Computed values

When Ge₅Si₈C in R3m is calculated with SevenNet-0 (machine-learned potential), the isotropic shear modulus μ (Hill approximation) is 33.03 GPa, the Hill-averaged Young's modulus is 86.55 GPa, the C11 is 109.7 GPa, the C12 is 49.87 GPa, the C13 is 56.91 GPa and the C33 is 145.0 GPa.